First-principles data

With ωB97X-D3(BJ), we obtain for gaseous RuBr2 (name: ruthenium dibromide) a Ru-Br distance (center to ligand) of 2.370 Å and a Br-Ru-Br angle of 180 degrees.